Computed values

Within r2SCAN on HSE06 geometries, the N vacancy adjacent to a Ge-on-Ga substitution in alpha-GaN (charge +1, spin 1/2, about C3v symmetry, nucleus: Ga with 3 N at 1.94 Å, 3.19 Å from the atom with the most spin, mean of 3 alike) is found to have an e²qQ/h for ⁶⁹Ga of 43.4 MHz and a local spin population from Voronoi analysis of 0.086 electrons.

A Zn-on-Ga substitution adjacent to a Ti-on-Ga substitution in β-Ga$_{2}$O$_{3}$ (charge +1, spin 1/2, on the Ga site with 4 O at a mean 1.84 Å and the Ga site with 6 O at a mean 2.00 Å, about C1 symmetry, nucleus: Ga with 4 O at 1.83 to 1.87 Å, 3.29 Å from the atom with the most spin) was studied in PBEsol on HSE06 geometries, where its e²qQ/h for ⁶⁹Ga equals 18.7 MHz and its local spin population from Voronoi analysis equals -0.001 electrons.